H loss from SiH2F2* to give SiHF2* and H* on the Si-terminated (210) facet of HfSi (axis convention b < c < a) by harmonic transition-state theory on optB88-vdW//rev-vdW-DF2 (remark: the same calculation in rev-vdW-DF2 missed its lab check on barriers) => log10 k_fwd (s⁻¹) at 200 °C 10.8, log10 k_fwd (s⁻¹) at 300 °C 11.3, log10 k_fwd (s⁻¹) at 400 °C 11.6, log10 of the reverse rate coefficient in s⁻¹ per surface site at 300 °C, for unit coverages of the reacting species 12.5, log₁₀ of the surface reaction probability per collision from the gas phase at 300 °C 0.0
the reaction CH3C(O)O* → CH2C(O)O* + H* on Ir(100) by harmonic transition-state theory on optB88-vdW//rev-vdW-DF2 (remark: the same calculation in rev-vdW-DF2 missed its lab check on barriers) => log10 k_fwd (s⁻¹) at 200 °C 2.1, log10 k_fwd (s⁻¹) at 300 °C 3.7, log10 k_fwd (s⁻¹) at 400 °C 4.9, log10 of the reverse rate coefficient in s⁻¹ per surface site at 300 °C, for unit coverages of the reacting species 4.3
the reaction CH3CH(CH3)OH* → CH3CH(CH2)OH* + H* on Mo(110) precovered with 10.7 CO per nm², 1.12 nm² cell by harmonic transition-state theory on r²SCAN+rVV10//rev-vdW-DF2 (remark: the same calculation in rev-vdW-DF2 missed its lab check on clean surfaces' barriers; may be too fast, as any rise to the separated fragments isn't counted) => log10 k_fwd (s⁻¹) at 200 °C 3.0, log10 k_fwd (s⁻¹) at 300 °C 4.2, log10 k_fwd (s⁻¹) at 400 °C 5.0, log10(s_r) at 300 °C, with s_r the reactive sticking coefficient without blocking by the layer -9.6
reaction Al(CH3)2Cl* → Al(CH3)Cl* + CH3* on the Al/Ni termination of NiAl(110) precovered by Cp at 3.7 per nm², 1.64 nm² cell by harmonic transition-state theory on r²SCAN+rVV10//rev-vdW-DF2 (remark: the same calculation in rev-vdW-DF2 missed its lab check on clean surfaces' barriers; may be too fast, as any rise to the separated fragments isn't counted) => log10 k_fwd (s⁻¹) at 200 °C -0.9, log10 k_fwd (s⁻¹) at 300 °C 1.1, log10 k_fwd (s⁻¹) at 400 °C 2.5, log10(s_r) at 300 °C, with s_r the reactive sticking coefficient without blocking by the layer -9.8
H-transfer step from adsorbed CHOH to the Rh(100) surface, CHOH* → HCO* + H* by harmonic transition-state theory on rev-vdW-DF2 (remark: this method missed its lab check on barriers; further bonds break past the saddle) => log10 k_fwd (s⁻¹) at 200 °C 9.4, log10 k_fwd (s⁻¹) at 300 °C 10.1, log10 k_fwd (s⁻¹) at 400 °C 10.5, log10 of the reverse rate coefficient in s⁻¹ per surface site at 300 °C, for unit coverages of the reacting species 3.3
CH3CH2OH(ads) → CH3CH2O(ads) + H(ads) on Ru(0001) with 0.6 nm⁻² of preadsorbed para-cymene, 1.59 nm² cell, cymene: p-cymene by harmonic transition-state theory on r²SCAN+rVV10//rev-vdW-DF2 (remark: the same calculation in rev-vdW-DF2 missed its lab check on clean surfaces' barriers) => log10 k_fwd (s⁻¹) at 200 °C 9.3, log10 k_fwd (s⁻¹) at 300 °C 10.0, log10 k_fwd (s⁻¹) at 400 °C 10.4, log10 of the reverse rate coefficient in s⁻¹ per surface site at 300 °C, for unit coverages of the reacting species 2.5
the reaction Al(CH3)2Cl* → Al(CH3)2* + Cl* on Al/Ir-terminated IrAl(110) precovered with 7.8 CH3 per nm², 1.02 nm² cell by harmonic transition-state theory on optB88-vdW//rev-vdW-DF2 (remark: the same calculation in rev-vdW-DF2 missed its lab check on clean surfaces' barriers; the surface itself rearranges; the layer rearranges into a higher form than its reference, and a lower one may exist; may be too fast, as any rise to the separated fragments isn't counted) => log10 k_fwd (s⁻¹) at 200 °C -15.8, log10 k_fwd (s⁻¹) at 300 °C -11.2, log10 k_fwd (s⁻¹) at 400 °C -8.0, log10(s_r) at 300 °C, with s_r the reactive sticking coefficient without blocking by the layer -22.9
reaction CuI* + H* → Cu* + HI* on Al/Cu-terminated θ-CuAl2(101) by harmonic transition-state theory on RPBE//rev-vdW-DF2 (remark: only an estimate, as no saddle converged) => log10 k_fwd (s⁻¹ per site, unit coverages) at 200 °C -3.7, log10 k_fwd (s⁻¹ per site, unit coverages) at 300 °C -0.8, log10 k_fwd (s⁻¹ per site, unit coverages) at 400 °C 1.2, log10 of the reverse rate coefficient in s⁻¹ per surface site at 300 °C, for unit coverages of the reacting species 11.2
MoOBr2* → MoBr2* + O* on the Mo/Si-terminated (110) surface of tetragonal MoSi2 by harmonic transition-state theory on RPBE//rev-vdW-DF2 => log10 k_fwd (s⁻¹) at 200 °C 4.8, log10 k_fwd (s⁻¹) at 300 °C 6.3, log10 k_fwd (s⁻¹) at 400 °C 7.3, log10 of the reverse rate coefficient in s⁻¹ per surface site at 300 °C, for unit coverages of the reacting species 7.2
the reaction SiCl3N(CH3)2* → N(CH3)2* + SiCl3* on Ni/Si-terminated NiSi(010) (axes b < a < c) by harmonic transition-state theory on rev-vdW-DF2 (remark: this method missed its lab check on barriers; a lower path, on which other bonds change too, may exist; only an estimate, as no saddle converged) => log10 k_fwd (s⁻¹) at 200 °C 8.2, log10 k_fwd (s⁻¹) at 300 °C 8.7, log10 k_fwd (s⁻¹) at 400 °C 9.1, log10 of the reverse rate coefficient in s⁻¹ per surface site at 300 °C, for unit coverages of the reacting species 0.3, log₁₀ of the surface reaction probability per collision from the gas phase at 300 °C -3.2
the reaction OH* → H* + O* on Co/Si-terminated CoSi2(110) by harmonic transition-state theory on optB88-vdW//rev-vdW-DF2 (remark: the same calculation in rev-vdW-DF2 missed its lab check on barriers) => log10 k_fwd (s⁻¹) at 200 °C 5.2, log10 k_fwd (s⁻¹) at 300 °C 6.5, log10 k_fwd (s⁻¹) at 400 °C 7.5, log10 of the reverse rate coefficient in s⁻¹ per surface site at 300 °C, for unit coverages of the reacting species 1.0
reaction SiHCl3* → SiHCl2* + Cl* on Si-terminated IrSi(011) (axes b < a < c) precovered with 7.6 Si per nm², 1.57 nm² cell by harmonic transition-state theory on r²SCAN+rVV10//rev-vdW-DF2 (remark: the same calculation in rev-vdW-DF2 missed its lab check on clean surfaces' barriers; the saddle is mainly another motion than the bond's breaking) => log10 k_fwd (s⁻¹) at 200 °C 7.9, log10 k_fwd (s⁻¹) at 300 °C 8.6, log10 k_fwd (s⁻¹) at 400 °C 9.2, log₁₀ of the surface reaction probability per collision from the gas phase at 300 °C -3.5